{"formula": "hydrogenated a-SiCN containing 21 atom % H (Si46N32C26H28 supercell)", "case": "reaction Si-C + H2 → Si-H + H-C of one molecule with one Si-C bond, molecule in place before attack on Si with 2 N and 2 C ligands, at one bond of length 2.09 Å selected for a low TS, leaving C attached to 1 H and 3 Si at 101°, 111° and 129° relative to the bond", "xc": "r2SCAN+rVV10", "remark": "the glass is a bond-switching model", "distance from the attacked Si to the leaving C [Å]": 2.09, "distance from the attacked Si to the molecule's attacking H [Å]": 2.26, "distance from the molecule's attacking H to the transferred H [Å]": 0.75, "distance from the leaving C to the transferred H [Å]": 2.54}
{"formula": "a-SiC:H (42 at.% H, Si40C44H60)", "case": "reaction Si-C + H2S → Si-SH + H-C of one molecule with one Si-C bond, at one 1.86 Å bond picked as typical, with the attacked Si bonded to 1 H and 3 C, and the leaving C to 4 Si at angles of 95°, 104° and 109° to the bond, with the molecule beside it, before it reacts", "xc": "r2SCAN+rVV10", "remark": "the glass is a bond-switching model", "distance from the attacked Si to the leaving C [Å]": 1.86, "distance from the attacked Si to the molecule's S [Å]": 4.35, "distance from the molecule's S to the transferred H [Å]": 1.35, "distance from the leaving C to the transferred H [Å]": 3.81}
{"formula": "Si22C22O33H66 model of organosilicate glass (SiCOH) with a methyl-to-silicon ratio of 1", "case": "reaction Si-CH3 + HBr → Si-Br + CH4 of one molecule with one Si-CH3 bond, at one 1.84 Å bond picked as typical, with the attacked Si bonded to O at 1.63, O at 1.63, O at 1.63 and C at 1.84 Å, and the leaving C to 3 H and 1 Si at angles of 111°, 111° and 111° to the bond, with the molecule beside it, before it reacts", "xc": "r2SCAN+rVV10", "remark": "the glass is a bond-switching model", "distance from the attacked Si to the leaving C [Å]": 1.84, "distance from the attacked Si to the molecule's Br [Å]": 4.06, "distance from the molecule's Br to the transferred H [Å]": 1.46, "distance from the leaving C to the transferred H [Å]": 4.41}